monoclinic hafnium oxide (space group No. 14), Cd_Hf, q = 0
functional: r2SCAN meta-GGA
remark: such values missed their lab check, which had only other elements
Hf 4f binding energy shift from the defect-free crystal in the initial-state approximation, for one atom 3.4 Å from the defect centre (lower value of 2 site types at this distance): -0.24 eV
initial-state ΔE_B(Hf 4f) w.r.t. perfect crystal (one atom at r = 3.4 Å from defect center, higher-valued of 2 site types at this r): -0.13 eV
initial-state Hf 4f core-level binding energy shift relative to pristine bulk for an atom 3.5 Å from the defect center (3rd highest value among 3 inequivalent site types at that distance): -0.21 eV
initial-state Hf 4f core-level binding-energy shift relative to the perfect crystal, averaged over 2 atoms 3.5 Å from the defect center (2nd highest value among 3 site types at that distance): 0.01 eV
initial-state Hf 4f core-level binding-energy shift relative to the perfect crystal (single atom 3.5 Å from the defect center, highest value among 3 inequivalent sites at that distance): 0.13 eV
initial-state Hf 4f core-level shift ΔE_B with respect to the perfect crystal for the atom at 3.9 Å from the defect centre: -0.27 eV

zinc-blende GaP (space group F-43m), interstitial As, charge -1
functional: DFT (PBEsol)
remark: from a small supercell, whose images affect the defect strongly
shortest As–P interatomic distance: 2.31 angstrom
bond-stretching force constant k between As and its nearest P neighbor: 8.7 eV/Å²
shortest As–Ga interatomic distance: 2.34 angstrom
bond-stretching force constant k between As and its nearest Ga neighbor: 9.3 eV/Å²
As–Ga distance to the 2nd nearest Ga atom: 2.40 angstrom
As–Ga stretching force constant for the 2nd nearest Ga atom: 7.4 eV/Å²

amorphous mixed oxide of indium, gallium and zinc in the atomic proportions 2:1:2, O atom (bonded to 2 In and 2 Zn at 1.94 to 2.24 Å), pristine, quenched model 7
functional: r2SCAN meta-GGA
remark: such values missed their lab check; a learned potential made the glass
¹⁷O NMR quadrupolar coupling parameter C_Q: 2.17 MHz
asymmetry parameter η of the electric field gradient tensor: 0.26

Al(CH3CH(CH2)CH3)3 adsorbed on Al-terminated θ-CuAl2(001) precovered with 1.6 Me-amd per nm², 1.83 nm² cell, Me-amd: N,N'-dimethylacetamidinate
functional: rev-vdW-DF2
adsorbate-induced work function change: 0.36 eV
highest-frequency harmonic mode of the adsorbate: 3006 cm^-1

4H-silicon carbide, H_i–Be_Si complex, 4H polytype, charge 0, spin 1/2, on the quasi-cubic site of Si, about C1 symmetry, nucleus: Be with 1 H at 1.65 Å and 3 C at 1.74 to 1.93 Å, part of the defect, 1.93 Å from the atom with the most spin
functional: DD-PBE0 on HSE06 geometries
isotropic hyperfine coupling constant for ⁹Be: 3.89 MHz
axial component b of the beryllium-9 hyperfine tensor (A∥ = A_iso + 2b): -1.47 MHz
⁹Be quadrupole coupling constant: 1.97 MHz
atomic spin population (Voronoi partitioning): 0.043 electrons

W-decorated Σ9 (221)[1-10] symmetric tilt grain boundary in fcc Ir, substitutional (Ir replaced), solute loading 4.51 atoms per nm²
functional: PBEsol+SOC + Landauer transport
remark: the same calculation in r2SCAN missed its lab check on pure metals' clean boundaries; may not be converged
increase in resistance-area product over the clean boundary: 0.252 fΩ m²
RA: 0.924 fΩ m²
R̄: 63.4 %
specific Landauer conductance (per unit area): 0.6859 ×10¹⁵ S/m²

CdI2-type bilayer CaBr2, parallel layers, stacking AbC BcA, sites labeled bottom to top, uppercase for anions and lowercase for cations
functional: DFT-LDA
remark: not checked against measurements
stacking energy relative to AbC AbC: -1.26 meV per unit cell
interlayer spacing d (between the facing atomic planes): 2.985 angstrom
interlayer shear mode (SM) frequency for rigid layers: 16.3 cm^-1
interlayer breathing mode of rigid layers: 31.7 cm^-1

H transfer from adsorbed CH3CH2C to the Si/Ti-terminated C54-TiSi2(131) surface (unit cell with a < b < c) to give CH3CHC* and H*
functional: rev-vdW-DF2
remark: this method missed its lab check
transition-state energy relative to the adsorbed reactant: 0.60 eV

splitting of surface-bound N(CH3)2 into surface-bound CH3NCH2 and H on the Co/Si-terminated (100) face of CoSi already carrying 12.8 adsorbed silicon atoms per square nanometer, supercell area of 1.17 nm²
functional: r2SCAN+rVV10//rev-vdW-DF2
remark: not checked against measurements; the surface itself rearranges; the slab's lower magnetic state isn't used
ΔE_rxn (species adsorbed separately): 0.30 eV

bare GaN(10-10) surface, surface N atom (bonded to 3 Ga, and to C of the adsorbate; level with the adsorbate-free surface's top heavy atom) beside intact adsorbed C2H4, surface coverage 1.01 nm⁻²
functional: r2SCAN+rVV10
smallest bond length d(N–Ga): 1.91 angstrom
largest bonded N–Ga distance: 2.02 angstrom
nitrogen–carbon bond distance to the adsorbate: 1.52 angstrom

H at the Σ9 (114)[1-10] symmetric tilt grain boundary in bcc W, interstitial, 2.35 solute atoms per nm²
functional: PBEsol+SOC + Landauer transport
remark: the same calculation in r2SCAN missed its lab check on pure metals' clean boundaries; may not be converged
increase in resistance-area product over the clean boundary: -0.040 fΩ m²
RA: 1.56 fΩ m²
R̄: 55.8 %
specific Landauer conductance (per unit area): 0.3574 ×10¹⁵ S/m²

TaN (space group P-6m2), Zn on N's site
functional: r2SCAN meta-GGA
remark: not checked against measurements; may not be converged with the cell's size
E_sol(Zn) vs. bulk Zn and N2: 9.58 eV

amorphous gallium-zinc oxide (5:1 Ga:Zn), O atom (bonded to 2 Ga and 1 Zn; 1.67 Å from the defect) at interstitial H (charge -1; as a hydroxyl; nearest metals Ga at 2.4 Å, Ga at 2.6 Å, Zn at 2.6 Å, Ga at 2.7 Å and Zn at 2.9 Å)
functional: LAK on r2SCAN geometries
remark: such values missed their lab check; a learned potential made the glass; metals trap two of the electrons; includes a lasting rearrangement of the glass; the sign means little, as η is near 1
¹⁷O NMR quadrupolar coupling parameter C_Q: -3.58 MHz

wurtzite AlN (space group P63mc), C on N's site next to Hf on Al's site, charge +1, spin 1/2, about C3v symmetry, nucleus: N with 4 Al at 1.90 to 1.95 Å, 5.09 Å from the atom with the most spin
functional: DD-PBE0 on HSE06 geometries
isotropic hyperfine parameter A_iso of ¹⁴N: 0.46 MHz
¹⁴N anisotropic hyperfine constant b (A∥ = a + 2b): 0.47 MHz
¹⁴N NQCC: 0.48 MHz
atomic spin population (Voronoi partitioning): 0.008 electrons

reaction Rh(CH2CHCHCH2)(Cp)* → Rh(Cp)* + CH2CHCHCH2* on Rh(211) precovered with 7.3 CO per nm², supercell area of 1.78 nm²
functional: optB88-vdW//rev-vdW-DF2
remark: the same calculation in rev-vdW-DF2 missed its lab check on clean surfaces' barriers; the saddle has no imaginary mode on a rigid slab; a lower path may have been missed
transition-state energy relative to the adsorbed reactant: 0.16 eV
E_TS − E(gas-phase reactant): -3.03 eV

OH adsorbed on β-Si3N4(10-10) with 4.5 NH2 and 4.5 NH per nm², coverage 0.76 per nm², reacted: OH2 (with H from the surface, unbound)
functional: ωB97M-V//r2SCAN+rVV10
remark: not checked against measurements; other products may be lower
adsorption energy of the reacted state relative to the gas-phase molecule (negative if exothermic): -1.17 eV

rock-salt magnesium oxide, Li_Mg–Ga_Mg complex, charge 0, atom: O with 1 Ga at 1.99 Å, 4 Mg at 2.06 to 2.17 Å and 1 Li at 2.19 Å, 2.0 Å from the defect
functional: r2SCAN meta-GGA
ground-state Bader charge of O: -1.57 e
Bader charge difference Δq of O (defective minus pristine crystal): 0.10 e

amorphous SiO2 on amorphous InGaZnO4, O atom (bonded to 1 H at 1.00 Å, 1 Ga at 1.86 Å and 2 Zn at 2.13 to 2.28 Å; bonded to the added H; 6.8 Å into the amorphous InGaZnO4 from the interface) at W on Ga's site with added H (charge +4; 6.8 Å into the amorphous InGaZnO4 from the interface) in a stack
functional: HSE06 hybrid DFT
remark: one small model of the interface; includes a wider rearrangement of the stack; an unsure alignment
IAO atomic charge of oxygen in the electronic ground state: -0.90 e

amorphous gallium-zinc oxide (1:5 Ga:Zn), 10 O atoms (those within 4 Å of the defect) at interstitial H (charge -1; as H on metal; nearest metals Zn at 1.6 Å, Zn at 1.7 Å, Ga at 3.3 Å, Zn at 3.4 Å and Zn at 3.5 Å)
functional: r2SCAN meta-GGA
remark: not checked against measurements; a learned potential made the glass; usually not the lowest form at this charge; includes a lasting rearrangement of the glass; without the cell's charged background, about 0.2 eV higher per unit of positive charge
mean initial-state chemical shift in O 1s binding energy with respect to the same sites in the defect-free host: 0.09 eV

post-reactive complex in the gas-phase abstraction reaction of O atoms with Ta(CH3O)5 to give Ta(CH3O)4(HCHO) and OH, triplet electronic state
functional: ωB97M-V//ωB97X-D3(BJ)
remark: not checked against measurements
ΔH(298 K) relative to separated reactants: -139.8 kJ/mol

the gas-phase ion-pair formation e⁻ + GeH(NMe2) → GeH⁻ + NMe2⁺ (rearranged) + e⁻
functional: ωB97M-V//ωB97X-D3(BJ)
remark: not checked against measurements
thermochemical threshold E_th(0 K): 7.96 eV

layered hexagonal phase of BeO with a zinc cation fraction of 25%, constrained to stay flat, fully relaxed, single Be36Zn12O48 SQS
functional: r2SCAN+rVV10
cell volume per cation: 17.57 Å³
c/a ratio: 1.765

TS of W–O bond cleavage by OH⁻ in water, for the WO2(OH)–OWO2OH cluster model of WO3, 6 further explicit waters, etchant at 1 mol/L, hydrolysis; at this point: W-O breaks
functional: B3LYP-D4/C-PCM
imag. freq. (abs. value): 32 cm^-1

a single C adatom on Al(110)
functional: RPBE
remark: not checked against measurements
adatom adsorption energy, E_ads = E(slab+atom) − E(slab) − E(atom): -6.374 eV

cubic diamond (carbon), Hg_C, charge +1, spin 3/2, about Td symmetry, nucleus: Hg with 4 C at 1.94 Å, part of the defect, 1.94 Å from the atom with the most spin
functional: HSE06 hybrid DFT
remark: the isotropic part lacks core polarization
smallest-magnitude principal value of the ¹⁹⁹Hg hyperfine tensor: -1251 MHz
¹⁹⁹Hg principal hyperfine constant A_2 (middle in magnitude): -1251 MHz
largest-magnitude principal value of the ¹⁹⁹Hg hyperfine tensor: -1251 MHz

the aqueous cleavage of the Si-Si bond of SiHF2-SiH3 (a cluster model of silicon) by water (helped by NH3), 3 further explicit waters, etchant at 1 mol/L, associative path
functional: LC-ωPBE-D3(BJ)/SMD//B3LYP-D4
remark: this method missed its lab check
overall free-energy barrier ΔG‡ (25 °C, largest climb from the reactants or any earlier minimum): 70.2 kJ/mol
log10 of the Eyring rate constant per bond (s⁻¹) at 25 °C and 1 M etchant: 0.5

diamond cubic Si (space group Fd-3m), C on Si's site next to interstitial Cr, net spin 5 μB at charge +1 and 4 μB at charge 0, in a metastable form at charge +1
functional: HSE06 + one-dimensional multiphonon theory
remark: the pair isn't bound at some charges; the carrier changes its orbital on the way; from an extrapolated curve; near or past the s-wave limit, so it only shows fast capture; such values missed their lab check badly, and real capture can be far faster
direct NMP electron capture cross section, 300 K, charge state +1: 6.8e-14 cm²
direct NMP electron capture cross section, 150 K, charge state +1: 6.9e-14 cm²
direct NMP electron capture cross section, 450 K, charge state +1: 5.4e-14 cm²
direct multiphonon rate coefficient for electron capture at T = 300 K into the defect with initial charge q = +1: 1.4e-06 cm³/s
activation energy of the electron capture cross-section near 300 K, charge state +1: -0.01 eV

O2 adsorbed on the Al-terminated Ni2Al3(10-11) surface
functional: detailed balance with unit sticking on r2SCAN+rVV10//rev-vdW-DF2
remark: the same calculation in rev-vdW-DF2 missed its lab check on binding energies; some starts fell apart, so it may be short-lived
log₁₀ of the desorption rate coefficient in s⁻¹ at 200 °C: -24.3
log₁₀ of the desorption rate coefficient in s⁻¹ at 300 °C: -17.2
log₁₀ of the desorption rate coefficient in s⁻¹ at 400 °C: -12.3

isolated Ti adatom at the A step of stepped Co(0001) (square microfacet)
functional: transition-state theory on r2SCAN+rVV10 with RPBE's prefactor
remark: this method missed its lab check on barriers; the prefactor is assumed, and may be tenfold off
exchange rate per path for step descent at 25 °C: 780000 s⁻¹
exchange rate per path for step descent at 100 °C: 1.6e+07 s⁻¹
exchange rate per path for step descent at 250 °C: 5e+08 s⁻¹
exchange rate per path for step descent at 400 °C: 3.3e+09 s⁻¹

amorphous mixed oxide of indium, gallium and zinc in the atomic proportions 4:2:3, H atom (neighbours Zn at 1.64 Å (which has 3 O), Zn at 1.89 Å (3 O); nearest O at 2.58 and 2.69 Å) at an O vacancy holding one H (charge -1; as H on metal; the missing O was bonded to 1 In, 1 Ga and 2 Zn; nearest metals Zn at 1.6 Å, Ga at 1.7 Å, Zn at 2.0 Å, In at 2.6 Å and Zn at 3.2 Å)
functional: r2SCAN meta-GGA
remark: such values missed their lab check, which had only other elements; a learned potential made the glass; it may ionize in a larger cell; metals trap two of the electrons, and in HSE06 such forms are almost never as stable as charge +1
²H QCC (C_Q): 0.051 MHz
asymmetry parameter η of the electric field gradient tensor: 0.32

HZO (space group No. 7), Ta_Hf–N_O complex, polar o-phase, (001) planes stacked Hf/Zr/Hf/Zr, q = -2, O site with 2 × d(Hf–O) of 2.13–2.25 Å and 2 × d(Zr–O) of 2.13–2.26 Å
functional: r2SCAN meta-GGA
remark: such values missed their lab check, which had only other elements
initial-state Hf 4f core-level shift ΔE_B with respect to the perfect crystal for the atom at 2.6 Å from the defect centre: -0.47 eV
initial-state Zr 3d core-level shift ΔE_B with respect to the perfect crystal for the atom at 2.6 Å from the defect centre: -0.43 eV
initial-state Zr 3d core-level shift ΔE_B with respect to the perfect crystal for the atom at 2.8 Å from the defect centre: -0.42 eV
initial-state Zr 3d core-level shift ΔE_B with respect to the perfect crystal for the atom at 3.4 Å from the defect centre: -0.97 eV
initial-state Zr 3d core-level shift ΔE_B with respect to the perfect crystal for the atom at 3.7 Å from the defect centre: -0.49 eV
initial-state Hf 4f core-level shift ΔE_B with respect to the perfect crystal for the atom at 3.8 Å from the defect centre: -0.44 eV

SiO2/GaN stack with interfaces on the polar GaN faces, O atom (bonded to 1 Si at 1.61 Å and 1 Ga at 1.83 Å with an angle of 155°; 3.0 Å from the defect's centre; 1.0 Å into the amorphous SiO2 from the interface at the Ga face (0001) of GaN) at a Ga dangling bond (backed by three N) with added Cl (charge 0; 0.1 Å into the amorphous SiO2 from the interface at the Ga face (0001) of GaN) in a stack
functional: PBEsol ΔSCF on HSE06 geometries
remark: atoms' shifts narrowly missed their lab check; one small model of the interface
O 1s chemical shift from the average binding energy in the bulk-like region of the amorphous SiO2 in the absence of the defect: -1.33 eV
O 1s binding energy shift due to initial-state effects, relative to the line averaged over the interior of the amorphous SiO2 before the defect is introduced: -0.19 eV
total minus initial-state O 1s BE shift, both measured from the mean line inside the amorphous SiO2 with the defect absent: -1.14 eV